First-principles data

| Crystal | System | Theory | Remark | Local s spin magnetization inside the PAW sphere [electrons] | on-site p spin magnetisation within the PAW radius [electrons] | d-orbital spin population in the atom's PAW sphere [electrons] |
|---|---|---|---|---|---|---|
| InGaZnO4 in the amorphous phase | In atom (neighbours O at 2.06, 2.13, 2.13, 2.24 and 2.33 Å; nearest metal In at 3.22 Å; 2.09 Å from the defect) at an O vacancy (charge +1; the missing O was bonded to 2 In, 1 Ga and 1 Zn; nearest metals In at 1.8 Å, In at 2.1 Å, Ga at 2.1 Å, Zn at 2.7 Å and In at 3.1 Å) | HSE06 on r2SCAN geometries | a learned potential made the glass | 0.046 | 0.031 | 0.011 |